Calculated properties

| formula | space group | case | method | calculated electronic band gap [eV] | measured |
|---|---|---|---|---|---|
| tetragonal Mg$_{2}$YPd$_{2}$ | #139 | on the lattice of Mg2YNi2 | HISS | 0.00 | - |
| tetragonal BaCaF$_{4}$ | #141 | - | DFT-HSE06 | 8.71 | - |
| TiPdGeSi | Pmn21 | - | optPBE-vdW | 0.00 | - |
| rhombohedral SnS$_{2}$ | #166 | +1.5% uniaxial strain along [1-100] | rVV10 | 0.88 | unstrained SnS2 (hexagonal, P-3m1): band gap = 2.3 eV |
| ilmenite CdSnO3 | R-3 | - | HSEsol+SOC | 2.89 | band gap = 3.07 eV (ilmenite) |
| rhombohedral In$_{4}$Al$_{3}$As$_{2}$P$_{5}$ | #160 | - | CAM-B3LYP | 3.91 | - |
| monoclinic TeO$_{2}$ | #5 | at 3 GPa | DFT-r2SCAN | 3.33 | TeO2 (α, P41212) at ambient pressure: optical gap = 3.75 eV |
| tetragonal SrMg$_{2}$Al$_{2}$ | #139 | - | DFT-PBEsol | 0.00 | - |